According to HSE06, AlB2-type lutetium diboride (r²SCAN geometry) has a v$_F$ (Fermi-surface average) of 8.52 ×10⁵ m/s.
According to HSE06, HfSn2 in P6222 (r2SCAN structure) has a v$_F$ (Fermi-surface average) of 8.18 ×10⁵ m/s.
At the PBEsol level, Au$_3$Zn (R2) (structure relaxed with r2SCAN, axes chosen so that a > b > c) shows a v$_F$ (Fermi-surface average) of 8.97 ×10⁵ m/s.
At the PBEsol level, hexagonal NaPt$_3$B in P6/mmm (r²SCAN geometry) shows a v$_F$ (Fermi-surface average) of 7.73 ×10⁵ m/s.
According to r2SCAN+SOC, hexagonal Re$_2$C in P6$_3$/mmc (r²SCAN geometry) has a v$_F$ (Fermi-surface average) of 8.30 ×10⁵ m/s.
According to HSE06, orthorhombic YRhB$_4$ in Pbam (DFT-r2SCAN optimised structure, c$_0$ < a$_0$ < b$_0$) has a v$_F$ (Fermi-surface average) of 4.82 ×10⁵ m/s.
According to LAK, delta′-dititanium nitride (r²SCAN geometry) has a v$_F$ (Fermi-surface average) of 3.56 ×10⁵ m/s.
At the PBEsol level, La6Pd13Zn4 in Im-3m (r2SCAN structure) shows a v$_F$ (Fermi-surface average) of 3.67 ×10⁵ m/s.
According to r2SCAN, fluorite-type PtAl2 in Fm-3m (r2SCAN structure) has a v$_F$ (Fermi-surface average) of 11.2 ×10⁵ m/s.
At the LAK level, rutile iridium oxide (r²SCAN geometry) shows a v$_F$ (Fermi-surface average) of 3.69 ×10⁵ m/s.
According to r2SCAN+SOC, cubic Li$_2$PtGa in F-43m (r²SCAN geometry) has a v$_F$ (Fermi-surface average) of 9.75 ×10⁵ m/s.
At the PBEsol level, hexagonal Ba$_2$NiSi$_3$ in P-62m (r²SCAN geometry) shows a v$_F$ (Fermi-surface average) of 4.12 ×10⁵ m/s.
According to LAK, hexagonal Mg$_3$Sn in P6$_3$/mmc (r²SCAN geometry) has a v$_F$ (Fermi-surface average) of 9.41 ×10⁵ m/s.
According to HSE06, ε-NiIn in P6/mmm (r2SCAN structure) has a v$_F$ (Fermi-surface average) of 9.68 ×10⁵ m/s.
According to LAK, Pd3As in I-4 (r2SCAN structure) has a v$_F$ (Fermi-surface average) of 3.67 ×10⁵ m/s.
At the LAK level, rhombohedral Zr$_3$O in R-3c (r²SCAN geometry) shows a v$_F$ (Fermi-surface average) of 3.42 ×10⁵ m/s.
According to r2SCAN, NbIrSi in Pnma (r2SCAN structure, axes b < a < c) has a v$_F$ (Fermi-surface average) of 3.34 ×10⁵ m/s.
According to r2SCAN, hexagonal titanium phosphide in P6$_3$/mmc (r²SCAN geometry) has a v$_F$ (Fermi-surface average) of 3.74 ×10⁵ m/s.
At the r2SCAN+SOC level, orthorhombic CaPdCd$_2$ in Pnma (DFT-r2SCAN optimised structure, c$_0$ < a$_0$ < b$_0$) shows a v$_F$ (Fermi-surface average) of 5.74 ×10⁵ m/s.
According to HSE06, tetragonal Li$_4$RhH$_5$ in I4/mmm (r²SCAN geometry) has a v$_F$ (Fermi-surface average) of 7.49 ×10⁵ m/s.
According to HSE06, orthorhombic LaNiIn$_4$ in Cmcm (relaxed using the r2SCAN functional, a the shortest axis and b the longest) has a v$_F$ (Fermi-surface average) of 7.87 ×10⁵ m/s.
According to LAK, tetragonal NbRh in P4/mmm (r²SCAN geometry) (remark: the lattice has imaginary phonons at 295 K in one or more functionals) has a v$_F$ (Fermi-surface average) of 7.04 ×10⁵ m/s.
At the PBEsol level, fcc silver (r²SCAN geometry) shows a v$_F$ (Fermi-surface average) of 14.3 ×10⁵ m/s.
At the PBEsol level, Nb2SnC MAX phase in P63/mmc (r2SCAN structure) shows a v$_F$ (Fermi-surface average) of 6.84 ×10⁵ m/s.